Task: estimate the PET-OMAD-S+D3(BJ) (machine-learned potential) result for Al₂SeSBr₂ in Pm.
Answer: bulk modulus B 30 GPa

Q: What does OFR2 give for CrW₃ in Immm (remark: doubtful: it includes the strain energy of another functional's geometry)?
A: The ΔEf is 0.08 eV per atom.

Task: estimate the PBEsol result for Y₂Co₃RuSi₂Ge₂ in Pmm2 (1 + 1 superlattice).
Answer: average distance from Si to its 5 nearest neighbors 2.321 angstrom

Q: What does PBEsol give for Rb₂CuAuC₄ in P4/mmm (1 + 1 superlattice)?
A: The hole conductivity effective mass (directional harmonic mean) is 0.840 m0, the shear modulus (VRH average) is 16.39 GPa, the VRH-averaged elastic modulus E is 42.45 GPa, the c11 is 26.57 GPa, the c12 is 14.80 GPa and the c13 is 0.76 GPa.

Q: What does r2SCAN give for NbZn₂Tl in P4/mmm?
A: The lattice parameter a is 4.122 angstrom, the c lattice constant is 4.037 angstrom, the mass per unit volume is 10.36 g cm⁻³, the average nearest-neighbor distance is 2.885 angstrom and the average distance from Nb to its 12 nearest neighbors is 2.895 angstrom.

Task: estimate the HSE06 result for Sc₃InSe₆ in R3.
Answer: mass per unit volume 4.882 g cm⁻³, average nearest-neighbor distance 2.681 angstrom, lattice parameter a 6.803 angstrom, c lattice constant 18.42 angstrom and average distance from Se to its 4 nearest neighbors 2.722 angstrom

Task: estimate the rMS-RPBEl result for Sc₄Ag₂MgCu in Amm2 (1 + 1 superlattice) (remark: doubtful: it includes the strain energy of another functional's geometry).
Answer: ΔEf -0.22 eV per atom

Q: What does r2SCAN give for Bi₂O₃ in P3̄m1?
A: The shear modulus (VRH average) is 31.55 GPa, the VRH-averaged elastic modulus E is 87.49 GPa, the c11 is 193.2 GPa, the c12 is 124.1 GPa, the c13 is 98.72 GPa and the c33 is 148.7 GPa.
Experiment gives Bi2O3 (β (tetragonal)) a Young's modulus of 90 GPa (490 nm film on fused quartz, (021) oriented, nanoindentation).

Task: estimate the HSEsol result for CsRbCd₂Sb₂ in P4mm.
Answer: bulk modulus B 21 GPa

Q: What does r2SCAN give for Ti2Fe4AlGa in Pmma (2 + 2 superlattice) (remark: doubtful)?
A: The DOS within ~0.4 eV of EF is 0.651 states/eV per atom, the near-EF spin polarization is -15.81 % and the highest spin magnetic moment among all atomic sites is 2.043 μ_B.

Q: What does PBEsol give for kotulskite (PdTe)?
A: The DOS within ~0.4 eV of EF is 0.514 states/eV per atom.

Task: estimate the HSE06 result for SnPbMg2Se2Te2 in P3m1 (1 + 1 superlattice).
Answer: me* 0.34 m0

Task: estimate the r2SCAN result for HfZrGa₂Sn₄ in Cmmm (1 + 1 superlattice).
Answer: ΔEf -0.12 eV per atom

Q: What does PET-OMat-S+D3(BJ) (machine-learned potential) give for SiGeO4 in P21 (2 + 2 superlattice)?
A: The average volume per atom is 14.1 A^3/atom.

Q: What does LAK give for Ti₄GeBCP in P3m1 (1 + 1 superlattice)?
A: The DOS within ~0.4 eV of EF is 0.427 states/eV per atom.

Q: What does r2SCAN give for Pt₂Al₃ in P3̄m1?
A: The average volume per atom is 15.9 A^3/atom.